the tetragonal Hf₂PdCu (1 1 0) surface in #123 (thickness t = 4.6 Å) was studied in HISS, where its density of states within about 0.2 eV of the Fermi energy equals 1.035 states/eV per atom.